Simulation summary

fluorinated bixbyite-type Y2O3(111) with 3.1 F atoms/nm² in bridge sites, surface Y atom (bonded to 5 O, and to S of the adsorbate; 1.4 Å below the adsorbate-free surface's top heavy atom; one of 3 alike) beside reacted EtSH (split into C2H5S (on Y) and H (on O)), areal coverage of 0.52 per square nanometer by r2SCAN ΔSCF on r2SCAN+rVV10 geometries (remark: its lab check passed, but had no case like this; its calibration, in a metal, may not carry over; other products may be lower; less sure for a transition metal in a compound) => BE(Y 3d5/2) relative to E_vac of the surface prior to adsorption (single-line experimental calibration) 161.27 eV